LaCu2BiO2Te2 in P4mm, neutral Te-on-Cu antisite, 32-atom cell, from the pure elements by r²SCAN+rVV10 (remark: doubtful: it includes the strain energy of another functional's geometry) -> defect formation enthalpy ΔH<sub>f</sub> 1.96 eV
BaBiO<sub>6</sub>Pt in P312, neutral platinum interstitial, vs. pure elements, 27 atoms/cell by PBEsol -> defect formation enthalpy ΔH<sub>f</sub> -1.25 eV
Ga3AlP2As2 in Pm, neutral Al-on-Ga antisite (site 2 of 3), 32-atom cell, from the pure elements by PBEsol -> defect formation enthalpy ΔH<sub>f</sub> -0.26 eV
Au<sub>4</sub>Ba<sub>8</sub>Rh in R-3m, neutral missing gold atom (site 1 of 2), vs. pure elements, 26 atoms/cell by PBEsol -> defect formation enthalpy ΔH<sub>f</sub> 0.70 eV
CoCrV<sub>2</sub> in P4/mmm, neutral missing chromium atom, vs. pure elements, 32 atoms/cell by PBEsol -> defect formation enthalpy ΔH<sub>f</sub> 2.23 eV
Cd<sub>4</sub>Hg<sub>3</sub>Se<sub>3</sub>Te<sub>4</sub> in Cm, neutral missing selenium atom (site 2 of 3), vs. pure elements, 42 atoms/cell by MACE-MPA-0 (machine-learned potential) -> defect formation enthalpy ΔH<sub>f</sub> 1.75 eV
C<sub>3</sub>GeSi<sub>4</sub> in Pmn2<sub>1</sub>, neutral missing silicon atom (next to 3 C), vs. pure elements, 32 atoms/cell by PBEsol -> defect formation enthalpy ΔH<sub>f</sub> 0.91 eV
La8As5S3 in R-3m, neutral La interstitial, 32-atom cell, from the pure elements by r²SCAN+D3(BJ)-ATM+SOC (remark: doubtful: it includes the strain energy of another functional's geometry) -> defect formation enthalpy ΔH<sub>f</sub> 3.87 eV
A15 W3Si in Pm-3n, neutral H interstitial, 32-atom cell, Si-rich by PBEsol -> defect formation enthalpy ΔH<sub>f</sub> 1.17 eV
Pb<sub>3</sub>Zr<sub>5</sub> in P6<sub>3</sub>/mcm, neutral hydrogen interstitial, 32-atom host supercell, Pb-rich regime by r²SCAN+SOC (remark: doubtful: it includes the strain energy of another functional's geometry) -> defect formation enthalpy ΔH<sub>f</sub> -0.30 eV
Cu<sub>2</sub>PdPt<sub>8</sub> in P-1, neutral missing copper atom, vs. pure elements, 33 atoms/cell by HSE06 (remark: doubtful: it includes the strain energy of another functional's geometry) -> defect formation enthalpy ΔH<sub>f</sub> 1.55 eV
CuPt<sub>8</sub> in I4/mmm, neutral hydrogen interstitial, 27-atom host supercell, Pt-rich regime by PET-MAD-S 1.6 (machine-learned potential) -> defect formation enthalpy ΔH<sub>f</sub> 0.56 eV
BaMgAu in P-6m2, neutral C interstitial, 24-atom cell, from the pure elements by r²SCAN (remark: doubtful) -> defect formation enthalpy ΔH<sub>f</sub> 1.56 eV
Ni2Si in Pmmn, neutral Si-on-Ni antisite (13-fold site), 36-atom cell, Si-rich by PET-OMAD-S (machine-learned potential) -> defect formation enthalpy ΔH<sub>f</sub> 0.27 eV
Al<sub>2</sub>Se<sub>4</sub>Zn in P-42m, neutral missing aluminum atom, vs. pure elements, 56 atoms/cell by r²SCAN+D4 (remark: doubtful: it includes the strain energy of another functional's geometry) -> defect formation enthalpy ΔH<sub>f</sub> 4.67 eV
K<sub>3</sub>O<sub>9</sub>Ta<sub>2</sub>Ti in P-3m1, neutral missing tantalum atom, vs. pure elements, 30 atoms/cell by PBEsol (remark: doubtful: the cell, or its vacuum, may be too small for this result) -> defect formation enthalpy ΔH<sub>f</sub> 17.65 eV
AlSiY in P31m, neutral silicon-on-aluminum antisite defect, vs. pure elements, 54 atoms/cell by PET-OMAD-S (machine-learned potential) -> defect formation enthalpy ΔH<sub>f</sub> 0.33 eV
NaSrVF6 in P312, neutral F interstitial, 27-atom cell, from the pure elements by r²SCAN -> defect formation enthalpy ΔH<sub>f</sub> -2.28 eV
Pt<sub>2</sub>Y<sub>3</sub>Zn<sub>9</sub> in C2/m, neutral missing yttrium atom (next to 4 Pt and 12 Zn), vs. pure elements, 28 atoms/cell by HSE06 (remark: doubtful: it includes the strain energy of another functional's geometry) -> defect formation enthalpy ΔH<sub>f</sub> 2.87 eV
CoFeSn<sub>4</sub> in I422, neutral missing cobalt atom, vs. pure elements, 24 atoms/cell by BEEF-vdW (remark: doubtful: it includes the strain energy of another functional's geometry) -> defect formation enthalpy ΔH<sub>f</sub> 0.38 eV
Ni<sub>2</sub>NpSi<sub>2</sub> in I4/mmm, neutral missing silicon atom, vs. pure elements, 40 atoms/cell by r²SCAN (remark: doubtful) -> defect formation enthalpy ΔH<sub>f</sub> 1.98 eV
Ta2Ir2AlSb in Fdd2, neutral Ta-on-Al antisite, 24-atom cell, from the pure elements by optB88-vdW (remark: doubtful: it includes the strain energy of another functional's geometry) -> defect formation enthalpy ΔH<sub>f</sub> 3.14 eV
Ca2Cu3AlGe4 in P-4m2, neutral N interstitial, 30-atom cell, from the pure elements by optPBE-vdW (remark: doubtful: it includes the strain energy of another functional's geometry) -> defect formation enthalpy ΔH<sub>f</sub> 1.04 eV
CRu<sub>2</sub>YZn<sub>2</sub> in P4/mmm, neutral zinc interstitial, vs. pure elements, 24 atoms/cell by HSE06 (remark: doubtful: it includes the strain energy of another functional's geometry) -> defect formation enthalpy ΔH<sub>f</sub> 2.71 eV
ordered Sc<sub>0.125</sub>In<sub>0.75</sub>Ga<sub>0.125</sub>N in C2/m, neutral missing nitrogen atom (site 4 of 4), vs. pure elements, 32 atoms/cell by HSE06 (remark: doubtful: it includes the strain energy of another functional's geometry) -> defect formation enthalpy ΔH<sub>f</sub> 1.94 eV
MgNbPt<sub>2</sub> in P4/mmm, neutral missing niobium atom, vs. pure elements, 32 atoms/cell by vdW-DF3-opt2 (remark: doubtful: it includes the strain energy of another functional's geometry) -> defect formation enthalpy ΔH<sub>f</sub> 2.79 eV
Br<sub>2</sub>Sn in Pnma, neutral missing bromine atom (2-fold site), 24-atom host supercell, Sn-rich regime by HSE06 (remark: doubtful: it includes the strain energy of another functional's geometry) -> defect formation enthalpy ΔH<sub>f</sub> 1.35 eV
ScBiS2 in P1, neutral S vacancy (site 4 of 4), 32-atom cell, from the pure elements by r²SCAN (remark: doubtful: a reported test of magnetic order or of stability may not show what is said of it) -> defect formation enthalpy ΔH<sub>f</sub> 3.22 eV
Pb3SnSSe3 in Pmm2, neutral Pb vacancy (site 1 of 3), 32-atom cell, from the pure elements by MS2 (remark: doubtful: it includes the strain energy of another functional's geometry) -> defect formation enthalpy ΔH<sub>f</sub> 1.42 eV
PbSSeSn in P2<sub>1</sub>/m, neutral sulfur-on-lead antisite defect, vs. pure elements, 32 atoms/cell by PBEsol -> defect formation enthalpy ΔH<sub>f</sub> 2.27 eV
Mo<sub>2</sub>NbO<sub>8</sub>V in Cmmm, neutral missing molybdenum atom, vs. pure elements, 24 atoms/cell by PBEsol (remark: not the ground state; doubtful) -> defect formation enthalpy ΔH<sub>f</sub> 3.20 eV
Pd<sub>5</sub>Se<sub>8</sub> in I-4m2, neutral selenium interstitial, 26-atom host supercell, Pd-rich regime by OFR2 (remark: doubtful: it includes the strain energy of another functional's geometry) -> defect formation enthalpy ΔH<sub>f</sub> 0.83 eV